First-principles data

* germanium nitride (P31c), ε_biax = +1% in the (10-10) plane: r2SCAN electron effective mass 0.25 m_e
* marcasite-type ruthenium diphosphide (Pnnm), +1% strain applied along the [100] axis: r2SCAN electron effective mass 0.65 m_e